Fe2RuTe6 in P-31m / r2SCAN / enthalpy of formation: -0.12 eV atom⁻¹
wurtzite AlN in P63mc / r2SCAN+rVV10 / enthalpy of formation: -1.68 eV atom⁻¹; vs lab value: formation enthalpy -76.5 kcal/mol, or -1.66 eV/atom (298 K)
Rh1 Ru1 Tc6 Y4 in P-3m1 / r2SCAN / enthalpy of formation: -0.31 eV atom⁻¹
Al3 Ga1 N4 in P3m1 / HSE06 / enthalpy of formation: -1.27 eV atom⁻¹
Bi1 Mn1 O5 P1 in P-1 / r2SCAN+U / enthalpy of formation: -2.18 eV atom⁻¹
Bi1 La1 Te1 in P4/nmm / r2SCAN+rVV10 / enthalpy of formation: -1.43 eV atom⁻¹
Ga3 Ir2 in P-4c2 / r2SCAN / enthalpy of formation: -0.42 eV atom⁻¹
Sc2Ga2O5 in P63/mmc / HSE06 / enthalpy of formation: -2.60 eV atom⁻¹
ZnReO3 in R32 / r2SCAN / enthalpy of formation: -1.48 eV atom⁻¹
willemite-II Si3N4 / r2SCAN+rVV10 / enthalpy of formation: -1.25 eV atom⁻¹; vs lab value: Si3N4 (β, P63): formation enthalpy -827.8 kJ/mol, or -1.226 eV/atom
Ge2 Ni3 in Pmmn / r2SCAN / enthalpy of formation: -0.25 eV atom⁻¹
As1 In1 Pt3 in P-6m2 / r2SCAN+rVV10 / enthalpy of formation: -0.23 eV atom⁻¹
F9 Ge4 O3 in R3 / r2SCAN+rVV10 / enthalpy of formation: -2.20 eV atom⁻¹
Ba1 Ca1 Cd2 P4 Sn2 in R3m / r2SCANh / enthalpy of formation: -0.65 eV atom⁻¹
La1 Mg1 Pt1 in P-62m / r2SCAN / enthalpy of formation: -0.96 eV atom⁻¹
Ga1 Ge1 N3 Zn1 in Pna2_1 / HSE06 / enthalpy of formation: -0.35 eV atom⁻¹